Calculated properties

According to DD-PBE0 on HSE06 geometries, an interstitial Co atom in zinc-blende Si0.5Ge0.5 in F-43m, no. 216 (quasi-Td defect in the ordered alloy, charge q = 0, spin state S = 3/2) has a total spin population on the Co atoms of 1.76 electrons, a total spin population on the Ge atoms of 0.35 electrons and a total spin population on the Si atoms of 0.89 electrons. According to hybrid DFT (HSE06), Co replacing Zr in monoclinic zirconium(IV) oxide in P2_1/c, no. 14 (Q = +1, S = 2, ~C1) (remark: a lower, rearranged state exists; the ground state is unsure) has a total spin population on the Co atoms of 2.63 electrons, a total spin population on the O atoms of 1.37 electrons and a total spin population on the Zr atoms of 0.00 electrons.